First-principles data

crystal & system & theory & remark & core-level Hf 4f7/2 binding energy (from the vacuum level of the adsorbate-free surface, calibrated to one measured line) [eV] \\
\hline
hydroxylated monoclinic HfO$_2$ (001) facet with 7.6 μ-OH groups per nm² & surface Hf atom (bonded to 6 O, and to P of the adsorbate; 1.1 Å below the adsorbate-free surface's top heavy atom) beside intact adsorbed PH3, coverage = 0.95/nm2 & r2SCAN ΔSCF on r2SCAN+rVV10 geometries & its lab check passed, but had no case like this; its calibration, in a metal, may not carry over; less sure for a transition metal in a compound & 21.36 \\